Al$_{2}$GaCo in Cm by DFT-r2SCAN → energy above competing phases 16 meV/atom
Ga2TiO4Se in P1 by r2SCAN+U+rVV10 → energy above competing phases 63 meV/atom
Mo$_{9}$Si in P$\bar{1}$ by DFT-r2SCAN → energy above competing phases 73 meV/atom, cohesive energy 5.59 eV/atom, states at Fermi level 0.52 per eV per atom
W$_{4}$Ta$_{2}$Hf in P1 by DFT-r2SCAN → energy above competing phases 59 meV/atom, states at Fermi level 0.49 per eV per atom